Calculated properties

With r2SCAN+rVV10 on rescaled rev-vdW-DF2 geometries, we obtain for F in place of one Si atom 4.5 Å below the Si-terminated hexagonal MoSi2(10-11) surface (F relaxes off the site) (remark: the same calculation in rev-vdW-DF2 missed its lab check on pure metals) an E$_{sub}$ (F from HF(g) − ½H$_2$(g), Si to Si(s)) of 3.26 eV.
Calculations on the Si_Cu defect 2.1 Å below the Cu(111) surface with RPBE on rescaled rev-vdW-DF2 geometries (remark: the same calculation in rev-vdW-DF2 missed its lab check on pure metals) yield an E$_{sub}$ (Si replacing Cu, solid Si and Cu as references) of -0.16 eV and an energy change on moving the impurity to this site from an equivalent site 4.1 Å below the surface of 0.08 eV.
With rev-vdW-DF2, we obtain for the C54-TiSi$_2$(111) slab with one Nb atom substituted at the Ti site 4.7 Å below its Si-terminated surface (axes a < b < c) (remark: this method missed its lab check on pure metals; the clean surface is partly reconstructed; run without spin, though it may be magnetic) an E$_{sub}$ (Nb replacing Ti, solid Nb and Ti as references) of 0.09 eV.
With r2SCAN+rVV10 on rescaled rev-vdW-DF2 geometries, we obtain for the C_Ir defect 1.8 Å below the Ir(100) surface (C relaxes off the site) (remark: the same calculation in rev-vdW-DF2 missed its lab check on pure metals; the real surface reconstructs, unlike this one) an energy cost of replacing one iridium atom by carbon, relative to gaseous CH$_4$ less 2 H$_2$ and to solid iridium of 1.94 eV and an energy change on moving the impurity to this site from an equivalent site 3.8 Å below the surface of -2.68 eV.
Calculations on a single Cu-for-Ni substitution 1.7 Å under the mixed Ni–Si termination of NiSi(111) (axes b < a < c) with r2SCAN+rVV10 on rescaled rev-vdW-DF2 geometries (remark: the same calculation in rev-vdW-DF2 missed its lab check on pure metals) yield a reaction energy for substituting Cu for Ni, consuming solid Cu and forming ferromagnetic solid Ni of 1.14 eV and an energy change on moving the impurity to this site from an equivalent site 4.0 Å below the surface of -0.15 eV.